DFT-r2SCAN run on MgCdSSe (Pmm2), at 1.5 GPa finished: maximum distance from Mg to its first-shell neighbors = 2.536 Å, (V − V0)/V0 = -2.517 %